When the (11$\bar{2}$0) face of As$_{2}$Cu$_{2}$Y (No. 164) (t$_{film}$ = 4.0 Å) is calculated with HSE06 (remark: doubtful: it includes the strain energy of another functional's geometry), the surface energy σ is 0.82 J m⁻².